First-principles data

With HSE06, we obtain for monoclinic ThTe$_{2}$I$_{2}$ (C2/m) a calculated minimum direct band gap of 1.58 eV.
With HSE06, we obtain for hexagonal TaHS$_{2}$ (P6$_{3}$/mmc) a calculated minimum direct band gap of 2.87 eV.
Calculations on monoclinic Sr$_{2}$KSbTe$_{4}$ (C2/m) with r²SCAN+rVV10 yield a calculated minimum direct band gap of 1.48 eV.
Calculations on orthorhombic Ga$_{2}$MgGe$_{2}$O$_{8}$ (Cmce) with HSE06 yield a calculated minimum direct band gap of 4.15 eV and a mass density of 5.35 g/cc.